Simulation summary

trigonal ordered NbS₀.₅Se₀.₅Te [P3m1, no. 156], P3m1 configuration, 31% heteroatomic pairs / HSE06+D3(BJ) (remark: doubtful: it includes the strain energy of another functional's geometry) / relative energy taking the P3m1 atomic ordering with 8% unlike-species pairs as zero -0.434 meV per atom